Computed values

When a sheet of Cd2In2O5 [P-3m1] (2 layers) is calculated with vdW-DF-cx, the ionization energy is 7.79 eV.
When the (0001) C40 tantalum disilicide surface [P6$_{4}$22] (d$_{slab}$ = 8.8 Å) is calculated with PBE, the work function Φ is 4.20 eV. As measured, TaSi2 (P6222) has a work function of 4.71 eV (298 K).
We ran PBE on Ca$_{2}$ZnSn [Amm2] and found that its cell volume per atom is 28.7 Å³/atom.
We ran PBE+D3(BJ) on La$_{4}$S$_{3}$Se$_{3}$ [Pmc2$_{1}$] and found that its B$_{0}$ is 68 GPa.
When Al substituting for Ni in FeNiB2 [Amm2] (1 in 6) is calculated with PBE, the energy of substitution is 0.89 eV.
When the (110) rock-salt barium oxide surface [Fm$\bar{3}$m] (d$_{slab}$ = 9.9 Å) is calculated with WC (remark: doubtful: it includes the strain energy of another functional's geometry), the E$_{surf}$ is 0.86 J/m2.
We ran PBE+D3(BJ) on a two-dimensional crystal of 3R-tungsten disulfide [R3m] (number of layers: 3) and found that its average nearest-neighbor distance ⟨d$_{NN}$⟩ is 2.409 angstrom, its vertical distance between the top and bottom atoms is 15.28 angstrom and its mean layer spacing is 6.063 angstrom.
When TaMoS$_{4}$ [P$\bar{6}$m2] (ε$_{biaxial}$ = -1%, strain plane (0001)) is calculated with rSCAN (remark: doubtful), the electronic DOS in a window of about ±0.4 eV centered on the Fermi energy is 0.319 states/eV per atom.
We ran PBE on K$_{4}$Na$_{4}$Si$_{3}$GeAs$_{8}$ [C2] (remark: doubtful) and found that its electron effective mass m* is 0.92 mₑ.
When Cl substituting for S (site 3 of 3) in monoclinic Ga2S3 [Cc] (1 in 18) is calculated with PBE+D3(BJ), the computed largest spacing between adjacent energy levels near the Fermi level is 1.199 eV and the computed energy of the lowest unoccupied state relative to the highest occupied state is 0.000 eV. Experiment gives undoped Ga2S3 (Cc) a band gap of 3.2 eV.
We ran PBE+D3(BJ) on a two-dimensional crystal of HfTaSe$_{2}$Te$_{2}$ [Pm] (number of layers: 1) and found that its enthalpy of formation is -0.66 eV/atom.
We ran PBEsol on C11b niobium disilicide [I4/mmm] and found that its enthalpy of formation is -0.56 eV/atom. In experiments on NbSi2 (hexagonal, P6222), the formation enthalpy is -138.1 kJ/mol (298 K).
When the (11$\bar{2}$0) CdZnO$_{2}$ surface [R3m] (d$_{slab}$ = 3.4 Å) is calculated with PBE, the electron affinity (EA) is 3.97 eV.
When the (11$\bar{2}$0) AgGaSbCl surface [R3m] (d$_{slab}$ = 8.7 Å) is calculated with PBE, the electron affinity (EA) is 3.72 eV.
When Ba$_{4}$Mg$_{2}$In$_{2}$Si$_{3}$Ge [Fmm2] is calculated with r2SCAN, the electronic DOS in a window of about ±0.4 eV centered on the Fermi energy is 0.424 states/eV per atom.
When the (11-20) surface of CdSiNSb [P3m1] (5.9 Å film) is calculated with LDA, the ionization energy is 5.12 eV.
When InAlPAs [P3m1] is calculated with PBE, the cell volume per atom is 24.9 Å³/atom.
We ran PW91 on the (001) fcc nickel surface (d$_{slab}$ = 3.5 Å) and found that its computed VBM–CBM gap is 0.00 eV. In the lab, bulk Ni (Fm-3m) shows a band gap of 0 eV (a metal, no gap).
We ran LDA on N substituting for O (site 2 of 3) in In2Si2O7 [C2/m] (7.14% N) and found that its total spin moment per cell is 1 μ_B and its largest atomic spin magnetic moment is 0.442 μ_B.
When Fe$_{5}$PtNi$_{4}$ [Pmmm] is calculated with AM05, the electronic DOS in a window of about ±0.4 eV centered on the Fermi energy is 0.815 states/eV per atom, the spin polarization ratio near the Fermi energy is -36.38 % and the largest atomic spin magnetic moment is 2.641 μ_B.
When germanium incorporated on the aluminum sublattice (Ge$_\text{Al}$) in InAlP$_{2}$ [P$\bar{4}$m2] (substitution level 1/8) is calculated with MACE-MPA-0 (machine-learned potential), the energy of substitution is 1.65 eV.
When neutral tantalum on the gallium site (Ta$_\text{Ga}$) in Cd$_{2}$GaTaP$_{4}$ [Pmm2] (supercell of 32 atoms) is calculated with r2SCAN+D3(BJ), the computed largest spacing between adjacent energy levels near the Fermi level is 0.415 eV and the computed energy of the lowest unoccupied state relative to the highest occupied state is 0.000 eV.
We ran PBE on the (010) surface of Al4P2AsSb [Cm] (10.1 Å film) and found that its ionization energy is 5.23 eV.
We ran r2SCAN+D3(BJ) on Al$_{2}$SeS [R3m] (remark: doubtful: it includes the strain energy of another functional's geometry) and found that its enthalpy of formation is -0.92 eV/atom.